{"compound": "GdRu2P2", "space_group": "I4/mmm", "system": "155Gd Mössbauer spectrum", "method": "DFT (r2SCAN)", "isomer shift against a source in SmPd3 (Gd) [mm/s]": 0.56, "quadrupole coupling (Gd) [mm/s]": -3.27, "field gradient Vzz (Gd) [×10²¹ V/m²]": -7.42, "field gradient's asymmetry (Gd)": 0.00}
{"compound": "Gd2(CO3)3", "space_group": "#199", "system": "155Gd nuclear gamma resonance (NGR) spectrum", "method": "DFT (r2SCAN)", "isomer shift against a source in SmPd3 (Gd) [mm/s]": 0.62, "quadrupole coupling (Gd) [mm/s]": 3.70, "field gradient Vzz (Gd) [×10²¹ V/m²]": 8.40, "field gradient's asymmetry (Gd)": 0.00}
{"compound": "Rb2GdIrO6", "space_group": "Fm-3m", "system": "155Gd Mössbauer spectrum", "method": "DFT (r2SCAN)", "isomer shift against a source in SmPd3 (Gd) [mm/s]": 0.54, "quadrupole coupling (Gd) [mm/s]": -0.13, "field gradient Vzz (Gd) [×10²¹ V/m²]": -0.29, "field gradient's asymmetry (Gd)": 0.00}
{"compound": "Gd3NiGa5", "space_group": "#189", "system": "155Gd nuclear gamma resonance (NGR) spectrum", "method": "DFT (r2SCAN)", "isomer shift against a source in SmPd3 (Gd) [mm/s]": 0.40, "quadrupole coupling (Gd) [mm/s]": -4.45, "field gradient Vzz (Gd) [×10²¹ V/m²]": -10.1}
{"compound": "GdRh5Si3", "space_group": "P63/m", "system": "155Gd Mössbauer spectrum", "method": "DFT (r2SCAN)", "isomer shift against a source in SmPd3 (Gd) [mm/s]": 0.48, "quadrupole coupling (Gd) [mm/s]": -2.51, "field gradient Vzz (Gd) [×10²¹ V/m²]": -5.69, "field gradient's asymmetry (Gd)": 0.77}
{"compound": "GdZnGa", "space_group": "#194", "system": "155Gd nuclear gamma resonance (NGR) spectrum", "method": "DFT (r2SCAN)", "isomer shift against a source in SmPd3 (Gd) [mm/s]": 0.49, "quadrupole coupling (Gd) [mm/s]": -1.63, "field gradient Vzz (Gd) [×10²¹ V/m²]": -3.70, "field gradient's asymmetry (Gd)": 0.00}
{"compound": "GdAu3Al7", "space_group": "#167", "system": "155Gd nuclear gamma resonance (NGR) spectrum", "method": "DFT (r2SCAN)", "isomer shift against a source in SmPd3 (Gd) [mm/s]": 0.59, "quadrupole coupling (Gd) [mm/s]": 1.53, "field gradient Vzz (Gd) [×10²¹ V/m²]": 3.48, "field gradient's asymmetry (Gd)": 0.03}
{"compound": "KGdTe2O8", "space_group": "Cmcm", "system": "155Gd Mössbauer spectrum", "method": "DFT (r2SCAN)", "isomer shift against a source in SmPd3 (Gd) [mm/s]": 0.58, "quadrupole coupling (Gd) [mm/s]": -2.33, "field gradient Vzz (Gd) [×10²¹ V/m²]": -5.29, "field gradient's asymmetry (Gd)": 0.50}
{"compound": "GdMn3V4O12", "space_group": "#148", "system": "155Gd nuclear gamma resonance (NGR) spectrum", "method": "DFT (r2SCAN)", "isomer shift against a source in SmPd3 (Gd) [mm/s]": 0.69, "quadrupole coupling (Gd) [mm/s]": -0.97, "field gradient Vzz (Gd) [×10²¹ V/m²]": -2.20, "field gradient's asymmetry (Gd)": 0.00}
{"compound": "Na2SrGdF8", "space_group": "#119", "system": "155Gd nuclear gamma resonance (NGR) spectrum", "method": "DFT (r2SCAN)", "isomer shift against a source in SmPd3 (Gd) [mm/s]": 0.31, "quadrupole coupling (Gd) [mm/s]": -0.31, "field gradient Vzz (Gd) [×10²¹ V/m²]": -0.70, "field gradient's asymmetry (Gd)": 0.00}
{"compound": "Gd2Cr2C3", "space_group": "C2/m", "system": "155Gd Mössbauer spectrum", "method": "DFT (r2SCAN)", "isomer shift against a source in SmPd3 (Gd) [mm/s]": 0.45, "quadrupole coupling (Gd) [mm/s]": -7.28, "field gradient Vzz (Gd) [×10²¹ V/m²]": -16.5, "field gradient's asymmetry (Gd)": 0.70}
{"compound": "K2TlGdI6", "space_group": "#5", "system": "155Gd nuclear gamma resonance (NGR) spectrum", "method": "r2SCAN+rVV10", "isomer shift against a source in SmPd3 (Gd) [mm/s]": 0.54, "quadrupole coupling (Gd) [mm/s]": 0.41, "field gradient Vzz (Gd) [×10²¹ V/m²]": 0.94, "field gradient's asymmetry (Gd)": 0.39}
{"compound": "NaGd2RuO6", "space_group": "#14", "system": "155Gd nuclear gamma resonance (NGR) spectrum", "method": "DFT (r2SCAN)", "isomer shift against a source in SmPd3 (Gd) [mm/s]": 0.55, "quadrupole coupling (Gd) [mm/s]": -7.97, "field gradient Vzz (Gd) [×10²¹ V/m²]": -18.1, "field gradient's asymmetry (Gd)": 0.77}
{"compound": "Ra2GdOsO6", "space_group": "#225", "system": "155Gd nuclear gamma resonance (NGR) spectrum", "method": "DFT (r2SCAN)", "isomer shift against a source in SmPd3 (Gd) [mm/s]": 0.51, "quadrupole coupling (Gd) [mm/s]": -0.07, "field gradient Vzz (Gd) [×10²¹ V/m²]": -0.153, "field gradient's asymmetry (Gd)": 0.00}
{"compound": "LiGdCu2P2", "space_group": "#164", "system": "155Gd nuclear gamma resonance (NGR) spectrum", "method": "DFT (r2SCAN)", "isomer shift against a source in SmPd3 (Gd) [mm/s]": 0.61, "quadrupole coupling (Gd) [mm/s]": 0.17, "field gradient Vzz (Gd) [×10²¹ V/m²]": 0.39, "field gradient's asymmetry (Gd)": 0.00}
{"compound": "LiGdCr2O8", "space_group": "#119", "system": "155Gd nuclear gamma resonance (NGR) spectrum", "method": "DFT (r2SCAN)", "isomer shift against a source in SmPd3 (Gd) [mm/s]": 0.61, "quadrupole coupling (Gd) [mm/s]": 2.91, "field gradient Vzz (Gd) [×10²¹ V/m²]": 6.62, "field gradient's asymmetry (Gd)": 0.00}